{"formula": "HfPtS2Se2", "sg": "Cm", "xc": "PET-MAD-S 1.6+D3(BJ) (machine-learned potential)", "formation energy [eV per atom]": -1.02}
{"formula": "Ag2HgSnSeS3", "sg": "Cm", "xc": "BEEF-vdW", "formation energy [eV per atom]": -0.24}
{"formula": "Sb2Se5", "sg": "C2/c", "xc": "DFT-PBEsol", "formation energy [eV per atom]": -0.02}
{"formula": "GeSb4STe6", "sg": "P-3m1", "xc": "DFT (r2SCAN)", "remark": "doubtful: it includes the strain energy of another functional's geometry", "formation energy [eV per atom]": -0.13}
{"formula": "CdSn4Se5", "sg": "I4/m", "xc": "hybrid DFT (HSE06)", "remark": "doubtful: it includes the strain energy of another functional's geometry", "formation energy [eV per atom]": -0.42}
{"formula": "MgBeZn2Te4", "sg": "P3m1", "xc": "DFT (r2SCAN)", "formation energy [eV per atom]": -0.61}
{"formula": "Sr6SSe3Te2", "sg": "C2/m", "xc": "vdW-DF-C09", "remark": "doubtful: it includes the strain energy of another functional's geometry", "formation energy [eV per atom]": -2.17}
{"formula": "LaY3Ni4", "sg": "Cm", "xc": "LAK", "remark": "doubtful: it includes the strain energy of another functional's geometry", "formation energy [eV per atom]": -0.25}
{"formula": "SrCaMgN6C6O6", "sg": "R3", "xc": "r²SCAN+D3(BJ)-ATM", "formation energy [eV per atom]": -1.35}
{"formula": "MgGa2TeSe3", "sg": "P1", "xc": "DFT (r2SCAN)", "formation energy [eV per atom]": -0.84}
{"formula": "Ga2TaNbO8", "sg": "Cm", "xc": "DFT (LDA)", "remark": "doubtful: it includes the strain energy of another functional's geometry", "formation energy [eV per atom]": -2.79}
{"formula": "In3P2As", "sg": "Pmn21", "xc": "DFT (LDA)", "remark": "doubtful: it includes the strain energy of another functional's geometry", "formation energy [eV per atom]": -0.21}
{"formula": "Cd3InGa2Sb3S3", "sg": "Cm", "xc": "optB88-vdW", "remark": "doubtful: it includes the strain energy of another functional's geometry", "formation energy [eV per atom]": -0.41}
{"formula": "Mo3GaC2", "sg": "P63/mmc", "xc": "SOGGA11", "formation energy [eV per atom]": -0.21}
{"formula": "KCu4P3", "sg": "R-3m", "xc": "BLYP", "remark": "doubtful: it includes the strain energy of another functional's geometry", "formation energy [eV per atom]": -0.11}
{"formula": "TiNbAl2", "sg": "P4/mmm", "xc": "hybrid DFT (HSE06)", "remark": "doubtful: it includes the strain energy of another functional's geometry", "formation energy [eV per atom]": -0.45}
{"formula": "BaPtO3", "sg": "Cmcm", "xc": "DFT (r2SCAN)", "formation energy [eV per atom]": -1.64}
{"formula": "AlB4N3P2", "sg": "Cm", "xc": "RPA@r²SCAN", "remark": "doubtful: it includes the strain energy of another functional's geometry", "formation energy [eV per atom]": -0.47}
{"formula": "Cu4Ni", "sg": "C2/m", "xc": "rev-vdW-DF2", "remark": "doubtful: it includes the strain energy of another functional's geometry", "formation energy [eV per atom]": 0.01}
{"formula": "PtBr2ClI", "sg": "C2/m", "xc": "r²SCAN+D3(BJ)", "formation energy [eV per atom]": -0.54}
{"formula": "Ta2AuAl", "sg": "P4/mmm", "xc": "DFT (LDA)", "formation energy [eV per atom]": -0.19}
{"formula": "Ni2CuGa", "sg": "I-4m2", "xc": "RPA@r²SCAN", "formation energy [eV per atom]": -0.21}
{"formula": "Cs4Ca2MgZnAs4", "sg": "I-42m", "xc": "DFT (r2SCAN)", "formation energy [eV per atom]": -0.86}
{"formula": "YNi4Cu", "sg": "F-43m", "xc": "TM", "formation energy [eV per atom]": -0.22}